First-principles data

We ran DFT-HSE06 on Ga5Al3Sb8 in R3m and found that its theoretical band gap E_g is 1.02 eV.
When YSc2InC in P4/mmm is calculated with DFT-PBEsol, the heat of formation is -0.66 eV per atom.
When AlSe2 in P1 (on the lattice of GaSe2) is calculated with DFT-HSE06, the Debye characteristic temperature from elastic data is 195.5 K.
When MnCoPtAl in F-43m (+1% biaxial strain in the (110) plane) is calculated with DFT-PBEsol, the cell volume per atom is 13.1 Å³ per atom.
When Zr3S3Se2Te in P3m1 (+1.6% biaxial strain in the (0001) plane) is calculated with GFN1-xTB (tight binding), the density of states within about 0.2 eV of the Fermi energy is 0.552 states/eV per atom.
When TiMo2TaSi4 in Pmm2 (-2.4% biaxial strain in the (100) plane) is calculated with SevenNet-0 (machine-learned potential), the strain energy is 9.658 meV per atom and the average in-plane normal stress (+ tensile, − compressive) is -3.779 GPa.
When HfGeO4 in Pmmn (on the lattice of HfTiO4) is calculated with DFT-PBEsol (remark: doubtful), the m_h* (harmonic average over directions) is 2.277 m_e.
When GeH3BCl5PSi in P21/m (at 1 GPa) is calculated with HSE06+D3(BJ) (remark: doubtful), the m_h* (harmonic average over directions) is 1.750 m_e.
We ran DFT-r2SCAN on double perovskite Ba2YNbO6 (+0.8% biaxial strain in the (001) plane) (remark: doubtful) and found that its m_h* (harmonic average over directions) is 1.464 m_e.
When MgV2P2O10 in C2/m (+1% uniaxial strain along [010]) is calculated with DFT-PBEsol, the theoretical band gap E_g is 0.60 eV.
When Pb3O2Br2 in C2/m is calculated with DFT-PBEsol, the heat of formation is -1.04 eV per atom. As measured, Pb3O2Br2 (Pnma) has a formation enthalpy of -1.0928 eV/atom.
We ran DFT-HSE06 on Ti5Mo4 in P-3m1 (+2.4% biaxial strain in the (10-10) plane) and found that its density of states within about 0.2 eV of the Fermi energy is 0.818 states/eV per atom, its strain energy is 12.34 meV per atom and its average in-plane normal stress (+ tensile, − compressive) is 4.141 GPa.